Simulation summary

According to rev-vdW-DF2, the band of the antisymmetric N-H stretch of NH2 bonded to Si (one mode per cell) at the reacting site after the step N-H* + Hf(NEtMe)4 → N-Hf(NEtMe)3* + HNEtMe on (0001)-oriented β-Si3N4 with 6.0 NH2 and 6.0 NH surface species per nm² (1.5 nm² cell) (remark: not checked against measurements; the product may have lower forms) has an absolute IR intensity A per cell (E-field perpendicular to the surface) of 0.8 km/mol.
According to GGA-PBEsol, the band of the rock of SH2 bonded to Zn (the lower in wavenumber of 2 such; 2 modes per cell) at the reacting site after the step S-H* + MoO2Cl2 → S-MoO2Cl* + HCl on zinc-blende ZnS(110) with 1 ML of H2S (one per surface Zn), one-third dissociated into SH and H (1.2 nm² cell) (remark: not checked against measurements; the product may have lower forms) has an absolute IR intensity A per cell (E-field perpendicular to the surface) of 0.2 km/mol.
At the rev-vdW-DF2 level, the band of the bend of OH bonded to Hf and Si (one mode per cell) at the reacting site after the step O-H* + HfCl4 → O-HfCl3* + HCl on (0001) surface of α-quartz SiO2 bearing 9.7 geminal silanols per nm² (1.4 nm² cell) (remark: not checked against measurements; the product may have lower forms) shows an absolute IR intensity A per cell (E-field perpendicular to the surface) of 43 km/mol.
At the rev-vdW-DF2 level, the band of the skeletal bend at C bonded to three C and N (mixed with the rock of CH3 bonded to C; the 2nd highest in wavenumber of 3 such; one mode per cell) at the reacting site before the step O-SiH2(NHtBu)* + H2O → O-SiH2(OH)* + tBuNH2 (earlier: SiH2(NHtBu)2 binds at O-H and loses NHtBu as tBuNH2) on amorphous InGaZnO4 surface carrying 6.9 × 10¹⁴ OH/cm² (1.2 nm² cell) (remark: not checked against measurements; one small patch, and a learned potential made the glass) shows an absolute IR intensity A per cell (E-field perpendicular to the surface) of 0.0 km/mol.